We ran r2SCAN on ZnGeO3 (Pnma) and found that its constant-volume specific heat capacity at 298 K is 0.501 J/g·K.
We ran r2SCAN+rVV10 on tetragonal AgIn5S4Se4 (P-42m) and found that its constant-volume specific heat capacity at 298 K is 0.291 J/g·K.
When rhombohedral Cr2GeNiO6 (R3) is calculated with r2SCAN+U, the constant-volume specific heat capacity at 298 K is 0.536 J/g·K.
We ran r2SCAN+U on orthorhombic vanadium oxide (VO) (Pmmn) and found that its constant-volume specific heat capacity at 298 K is 0.584 J/g·K.